Computed values

cadmium metaarsenate (P-31m, No. 162) / r²SCAN / magnetic moment 0.00 μB per atom
Nb4Co17Be8Si11 (R3m) / r²SCAN / magnetic moment 0.00 μB per atom